AlNbO$_{6}$Sr$_{2}$ (P4/mmm, #123), -1% uniaxial strain along [001] by HSE12 -> computed energy band gap 2.26 eV
TaMn2Ga (P4/mmm) by hybrid DFT (HSE06) -> computed energy band gap 0.00 eV
K$_{2}$O$_{5}$Ti$_{2}$ (C2/m, #12) by hybrid DFT (HSE06) -> computed energy band gap 5.01 eV
AgAuTa$_{3}$ (Cm, #8) by r2SCAN+D3(BJ)-ATM -> computed energy band gap 0.00 eV
Al$_{2}$Fe$_{6}$O (Fm-3m, #225) by DFT (PBEsol) -> computed energy band gap 0.00 eV
alpha-MnO$_{4}$S, -2.4% biaxial strain in the (001) plane by DFT (r2SCAN) -> computed energy band gap 2.75 eV
L12 Al$_{3}$Ti, +1.5% biaxial strain in the (001) plane, other dimensions held by hybrid DFT (HSE06) -> computed energy band gap 0.00 eV [experiment: unstrained Al3Ti (phase not stated): band gap 0 eV (metallic, no gap)]
Au$_{2}$Ga$_{2}$In (P6$_{3}$/mmc, #194), +3% uniaxial strain along [0001] by LAK -> computed energy band gap 0.00 eV